Simulation summary

[BEEF-vdW, on RPBE's structures] strontium copper antimonide SrCu2Sb2 [P4/nmm, No. 129], (112) slab, slab: large: E_ads(O) from BEEF-vdW = 0.30 eV
[BEEF-vdW, on RPBE's structures] scandium gallium antimonide Sc10Ga3Sb3 [P-62m, No. 189], (0001) slab: E_ads(O) from BEEF-vdW = -3.54 eV